First-principles data

| formula | symmetry | case | experiment | functional | remark | calculated band gap [eV] |
|---|---|---|---|---|---|---|
| IrPSi | No. 31 | (010) in-plane biaxial strain of +0.75% | - | optB88-vdW | doubtful: the gap is so narrow that the bands may be crossed or inverted | 0.06 |
| AlIn4Mg2Sn4Zn | No. 23 | - | - | r2SCAN | - | 0.00 |
| AlNiZn2 | No. 194 | - | - | PBEsol+DMFT | - | 0.00 |
| Cd5PbS4Se2 | No. 156 | - | - | HSE06 | - | 1.62 |
| GeInP | No. 186 | - | - | PBEsol | - | 0.00 |
| ZnPo | P63mc | +2% biaxial strain in the (0001) plane | - | r²SCAN+SOC | doubtful: the gap is so narrow that the bands may be crossed or inverted | 0.02 |
| HfNi2Si2Ti | No. 160 | (0001) in-plane biaxial strain of -0.5% | - | TM | - | 0.69 |
| Cr3Si (trichromium silicide) | No. 223 | - | band gap 0 eV (A15, metallic, no gap) | r2SCAN | - | 0.00 |